Computed values

G0W0 with spin-orbit coupling gives tetragonal Ba3Hf2O7 (space group I4/mmm) a calculated band gap of 5.67 eV.